DFT results

1. tin disulfide (SnS₂) (P4₂/nmc): r2SCAN+D3(BJ) calculated VBM–CBM gap 1.4 eV [experiment: SnS2 (P-3m1): band gap = 2.31 eV]